Simulation summary

Task: estimate the HSE06 hybrid DFT result for monoclinic Cr4Ga6Se15 [#8].
Answer: calculated smallest direct band-gap energy E_g,dir 0.76 eV